DFT results

* Cd2SnSe3 (P-3m1): LDA D(E) averaged from about 0.2 eV below to about 0.2 eV above EF 0.127 states/eV per atom
* NpRh2Ge2 (I4/mmm): LDA D(E) averaged from about 0.2 eV below to about 0.2 eV above EF 2.126 states/eV per atom, spin polarisation in the vicinity of the Fermi level 77.13 %, maximum atom-resolved spin moment 3.533 μ_B
* SrCaPd2Sn4Si2 (C2): GGA-PBEsol D(E) averaged from about 0.2 eV below to about 0.2 eV above EF 0.368 states/eV per atom
* MoW2S4Se2 (P-3m1): r2SCAN+rVV10 D(E) averaged from about 0.2 eV below to about 0.2 eV above EF 0.377 states/eV per atom